Calculated properties

- K2Na2MgZn3P4 in Fmm2, uniaxial strain ε = +3% along [100]: MACE-MPA-0 (machine-learned potential) volume 22 Å³ per atom
- Ni3AuIn4 in Im-3m: MACE-MPA-0 (machine-learned potential) volume 17 Å³ per atom
- Ta4CuNiAl4 in Amm2: PET-OMat-S (machine-learned potential) lowest optical phonon at the zone centre (negative if imaginary) 81.69 cm⁻¹
- Ca4N2BrI in R-3m: HSE06 computed band gap 3.4 eV
- Rb2LiRhBr6 in P-3m1, +3% strain along [11-20], no Poisson relaxation: HSE06 computed band gap 2.8 eV
- Tl2In3P3S3 in Pm: PBEsol transverse speed of sound in a polycrystal 1.558 km/s, elastic Debye temperature 173.7 K
- BaGa3Al4 in P4/mmm: PBEsol volume 21 Å³ per atom
- CaCu2Sn2 in C2/m, at the lattice parameters of SrCu2Sn2: SG4 density of states within about 0.2 eV of the Fermi level 0.383 states/eV per atom